When an O atom (bonded to 2 In and 1 Ga; to 3 In and 1 Ga without the defect; 2.30 Å from the defect) at an O vacancy (charge 0; the missing O was bonded to 4 In; nearest metals In at 1.8 Å, In at 2.1 Å, In at 2.3 Å, In at 2.7 Å and Ga at 3.7 Å) in indium gallium oxide (amorphous, 2 In per 1 Ga) is calculated with LAK on r2SCAN geometries (remark: such values missed their lab check; a learned potential made the glass), the electric quadrupole coupling constant C_Q of the O-17 nucleus is 4.66 MHz.
When tetragonal titania (space group I4_1/amd, no. 141) (anatase structure, in tension along [100], other stresses relaxed) is calculated with r²SCAN, the volumetric strain at a tensile strain of 1% is 0.2 % and the volumetric strain at a tensile strain of 2.5% is 0.7 %.
When a Zn atom (bonded to 4 O; 1.88 Å from the defect) at an O vacancy (charge +2; the missing O was bonded to 2 Ga and 1 Zn; nearest metals Zn at 1.9 Å, Ga at 2.5 Å, Ga at 2.8 Å, Ga at 2.8 Å and Ga at 3.2 Å) in amorphous Ga-Zn oxide (Ga:Zn = 2:1) is calculated with r²SCAN (remark: not checked against measurements; a learned potential made the glass; without the cell's charged background, about 0.2 eV higher per unit of positive charge; with the core hole its sign may differ), the initial-state contribution to the Zn 1s binding energy shift from the average over Zn atoms in the defect-free film is 0.65 eV and the initial-state Zn 1s core-level shift (CLS) from the same atom's binding energy in the pristine structure is 0.35 eV.
We ran HSE06 ΔSCF on r2SCAN+rVV10 geometries on a Si atom (bonded to 3 H and N, and to O of the surface) of intact adsorbed SiH3(NiPr2) on bare monoclinic HfO2(-111) (coverage 0.76 per nm²) (remark: not checked against measurements; at best metastable, as a reacted form is lower) and found that its Si 2p3/2 binding energy shift relative to Si bonded to 3 H and N in gas-phase SiH3(NiPr2) is -0.66 eV.
When a gain peak (mostly the Si-H stretch of SiH bonded to C and two Si) in the infrared difference spectrum (after less before, reacting groups only, field normal to the surface, 20 cm-1 line width) of the step SiH4(g) → SiH3* + H* (at the two atoms of one dimer (bare Si and bare C)) on clean Si(001)-2×1 (2.4 nm² cell) is calculated with r2SCAN+rVV10 (remark: not checked against measurements; the structure has an imaginary mode, so may not be a minimum; the product may have lower forms), the ΔIIR gained per cell (equal-height single line) is 10 km/mol.
We ran r²SCAN on P at the Mo(110)/TaN(0001) coincidence interface with N-terminated WC-type TaN (most stable site, one solute atom per 1.05 nm², matched at 15:14 surface cells, rotated by 0.4°, TaN strained by 1.4% and -0.7%) (remark: an idealized interface, with no sites tried inside the TaN) and found that its distance from the P solute to the nearest Mo atom is 2.57 Å, its Q_Bader(P solute) is -1.06 e and its Voronoi cell volume of the P solute is 15.3 Å³.
We ran ωB97X-D3(BJ) on the gas-phase reaction MoH2Cp2 + Si(OCH3)(OSiH3)3 → MoH(CH3O)Cp2 + SiH(OSiH3)3 (second reactant: a molecular model of a methoxy group; surface modeled: silica) and found that its d(Mo–O) of the new bond in the first product is 2.03 Å, its Mayer bond order of the first product's new molybdenum–oxygen bond is 0.76, its q_Hirshfeld(Mo) in product 1 is 0.49 e, its length of the newly formed Si–H bond in the second product is 1.47 Å, its Mayer bond order of the second product's new silicon–hydrogen bond is 0.97 and its Hirshfeld net atomic charge on the silicon atom at the site of reaction in the second product is 0.56 e.
We ran r²SCAN on Bi on As's site at the Ga core of the Lomer edge dislocation in cubic gallium(III) arsenide (space group F-43m, no. 216) (Burgers vector 1/2⟨110⟩, line along ⟨110⟩, glide plane (001), core structure: 5/7 ring, one defect per 16.0 Å of line) (remark: the crystal between the cell's cores is strongly sheared) and found that its shortest interatomic distance from Bi in the bulk crystal (charge state 0) is 2.64 Å, its Lowdin charge of Bi, bulk defect in charge state 0 is 0.20 e and its relaxation volume Ω_rel in the bulk for charge state 0 is 15.7 Å³.
When an ordered monolayer of the thiol C10H5F17S (R-SH → RS* + ½ H2, R = 1H,1H,2H,2H-perfluorodecyl) on bare Ir(111) is calculated with optB88-vdW on rev-vdW-DF2 geometries (remark: not checked against measurements; a thicker slab probably binds a little more strongly; a small difference, which magnifies errors), the differential reaction energy per molecule from 2.24 to 2.62 molecules/nm² (negative = favorable) is -3.2 eV and the differential reaction energy per molecule from 2.62 to 3.14 molecules/nm² (negative = favorable) is -2.4 eV.
When MoI4* dissociation to MoI3* + I* on O/Mo(110) with 10.7 O atoms/nm² (1.12 nm² cell) is calculated with optB88-vdW//rev-vdW-DF2 (remark: the same calculation in rev-vdW-DF2 missed its lab check on clean surfaces' barriers; the layer rearranges into a higher form than its reference, and a lower one may exist; it may split as it lands; the layer has a lower arrangement that the search missed; the saddle has no imaginary mode on a rigid slab), the forward barrier Ea,fwd, referenced to the adsorbed reactant is 0.85 eV.
We ran ωB97M-V//ωB97X-D3(BJ) on the gas-phase dissociative ionization e⁻ + AlCl2(iPr-amd) → AlCl(iPr-amd)⁺ + Cl + 2 e⁻ (iPr-amd: N,N'-diisopropylacetamidinato) (remark: not checked against measurements) and found that its Eth (thermochemical, 0 K) is 10.74 eV.
When the reaction N-SiH2Me* + NH3 → N-SiHMe(NH2)* + H2 (co-reactant's ligand exchange; following N-H* + SiH3Me → N-SiH2Me* + H2; the grafted Si is bonded to one NH of the surface) on β-Si3N4(0001) terminated with 6.0 NH2 and 6.0 NH groups per nm² (1.50 nm² cell) is calculated with transition-state theory on RPBE//r2SCAN+rVV10 (remark: r2SCAN+rVV10 missed its lab check on barriers), the log10(r/s⁻¹) per free site from the gas at 1 Torr and 100 °C is -22.5, the log10(r/s⁻¹) per free site from the gas at 1 Torr and 200 °C is -17.5, the log10(r/s⁻¹) per free site from the gas at 1 Torr and 300 °C is -14.2 and the log10(r/s⁻¹) per free site from the gas at 1 Torr and 400 °C is -11.8.